When TiV2B6 (P6/mmm) is calculated with r2SCAN meta-GGA, the size of the V NMR quadrupolar coupling C<sub>Q</sub> is 2.94 MHz, the V NQR frequency ν<sub>NQR</sub> (highest line) is 0.629 MHz, the EFG tensor eigenvalue V<sub>zz</sub> for B is 0.30 ×10²¹ V/m², the EFG asymmetry parameter η at the B site is 0.85, the size of the B NMR quadrupolar coupling C<sub>Q</sub> is 0.291 MHz and the B NQR frequency ν<sub>NQR</sub> (highest line) is 0.162 MHz.
When tetragonal Ca<sub>2</sub>MnRh<sub>4</sub>P<sub>3</sub> (No. 115) is calculated with r2SCAN meta-GGA, the size of the Mn NMR quadrupolar coupling C<sub>Q</sub> is 12.3 MHz and the Mn NQR frequency ν<sub>NQR</sub> (highest line) is 3.68 MHz.
We ran r2SCAN meta-GGA on tetragonal MoCrPt<sub>6</sub> (No. 123) and found that its size of the Cr NMR quadrupolar coupling C<sub>Q</sub> is 5.62 MHz and its Cr NQR frequency ν<sub>NQR</sub> (highest line) is 2.81 MHz.
We ran r2SCAN meta-GGA on monoclinic ZrTaPt<sub>4</sub> (No. 12) and found that its size of the Ta NMR quadrupolar coupling C<sub>Q</sub> is 164 MHz and its Ta NQR frequency ν<sub>NQR</sub> (highest line) is 34.7 MHz.
We ran r2SCAN meta-GGA on hexagonal Ti<sub>6</sub>RuAs<sub>2</sub> (No. 189) and found that its size of the As NMR quadrupolar coupling C<sub>Q</sub> is 10.5 MHz and its As NQR frequency ν<sub>NQR</sub> (highest line) is 5.23 MHz.
When rhombohedral Sc<sub>4</sub>CoPt<sub>2</sub>Zn (No. 166) is calculated with r2SCAN meta-GGA, the size of the Zn NMR quadrupolar coupling C<sub>Q</sub> is 0.781 MHz and the Zn NQR frequency ν<sub>NQR</sub> (highest line) is 0.233 MHz.
We ran r2SCAN meta-GGA on tetragonal VNiRuGa (No. 119) and found that its size of the Ni NMR quadrupolar coupling C<sub>Q</sub> is 10.8 MHz, its Ni NQR frequency ν<sub>NQR</sub> (highest line) is 5.42 MHz, its EFG tensor eigenvalue V<sub>zz</sub> for Ru is -0.88 ×10²¹ V/m², its EFG asymmetry parameter η at the Ru site is 0.00, its size of the Ru NMR quadrupolar coupling C<sub>Q</sub> is 9.77 MHz and its Ru NQR frequency ν<sub>NQR</sub> (highest line) is 2.93 MHz.
We ran r2SCAN+rVV10 on monoclinic NaVTe<sub>2</sub> (No. 12) and found that its size of the V NMR quadrupolar coupling C<sub>Q</sub> is 7.06 MHz, its V NQR frequency ν<sub>NQR</sub> (highest line) is 1.40 MHz, its EFG tensor eigenvalue V<sub>zz</sub> for Te is 12.0 ×10²¹ V/m² and its EFG asymmetry parameter η at the Te site is 0.82.
We ran r2SCAN meta-GGA on triclinic Li<sub>2</sub>LaAlH<sub>8</sub> (No. 2) and found that its size of the La NMR quadrupolar coupling C<sub>Q</sub> is 44.3 MHz, its La NQR frequency ν<sub>NQR</sub> (highest line) is 8.56 MHz, its EFG tensor eigenvalue V<sub>zz</sub> for Al is 3.03 ×10²¹ V/m², its EFG asymmetry parameter η at the Al site is 0.48, its size of the Al NMR quadrupolar coupling C<sub>Q</sub> is 10.8 MHz and its Al NQR frequency ν<sub>NQR</sub> (highest line) is 3.10 MHz.
We ran r2SCAN+rVV10 on rhombohedral BaSrNiCu (No. 160) and found that its size of the Sr NMR quadrupolar coupling C<sub>Q</sub> is 12.2 MHz, its Sr NQR frequency ν<sub>NQR</sub> (highest line) is 2.04 MHz, its EFG tensor eigenvalue V<sub>zz</sub> for Ni is 3.51 ×10²¹ V/m², its EFG asymmetry parameter η at the Ni site is 0.00, its size of the Ni NMR quadrupolar coupling C<sub>Q</sub> is 13.7 MHz and its Ni NQR frequency ν<sub>NQR</sub> (highest line) is 6.87 MHz.
When Mg14CoMnO16 (Pmmm) is calculated with r2SCAN+U, the size of the Mn NMR quadrupolar coupling C<sub>Q</sub> is 14.6 MHz and the Mn NQR frequency ν<sub>NQR</sub> (highest line) is 4.36 MHz.
We ran r2SCAN meta-GGA on orthorhombic BaCu<sub>2</sub>P<sub>4</sub> (No. 70) and found that its size of the Cu NMR quadrupolar coupling C<sub>Q</sub> is 8.21 MHz, its Cu NQR frequency ν<sub>NQR</sub> (highest line) is 4.26 MHz, its EFG tensor eigenvalue V<sub>zz</sub> for P is -10.6 ×10²¹ V/m² and its EFG asymmetry parameter η at the P site is 0.71.
When trigonal Ba<sub>3</sub>MgTaNbO<sub>9</sub> (No. 156) is calculated with r2SCAN meta-GGA, the size of the Ta NMR quadrupolar coupling C<sub>Q</sub> is 201 MHz, the Ta NQR frequency ν<sub>NQR</sub> (highest line) is 43.0 MHz, the EFG tensor eigenvalue V<sub>zz</sub> for Nb is 1.11 ×10²¹ V/m², the EFG asymmetry parameter η at the Nb site is 0.00, the size of the Nb NMR quadrupolar coupling C<sub>Q</sub> is 8.58 MHz and the Nb NQR frequency ν<sub>NQR</sub> (highest line) is 1.43 MHz.
When Cs2BaSn2Se4 (C2/m) is calculated with r2SCAN+rVV10, the size of the Ba NMR quadrupolar coupling C<sub>Q</sub> is 47.5 MHz, the Ba NQR frequency ν<sub>NQR</sub> (highest line) is 24.1 MHz, the EFG tensor eigenvalue V<sub>zz</sub> for Sn is -12.3 ×10²¹ V/m² and the EFG asymmetry parameter η at the Sn site is 0.15.
We ran r2SCAN meta-GGA on orthorhombic ErMnGe (No. 62) and found that its size of the Ge NMR quadrupolar coupling C<sub>Q</sub> is 23.1 MHz and its Ge NQR frequency ν<sub>NQR</sub> (highest line) is 3.82 MHz.
When tetragonal TaNbFe<sub>2</sub> (No. 123) is calculated with r2SCAN meta-GGA, the size of the Nb NMR quadrupolar coupling C<sub>Q</sub> is 1.66 MHz, the Nb NQR frequency ν<sub>NQR</sub> (highest line) is 0.276 MHz, the EFG tensor eigenvalue V<sub>zz</sub> for Fe is 0.05 ×10²¹ V/m² and the EFG asymmetry parameter η at the Fe site is 0.00.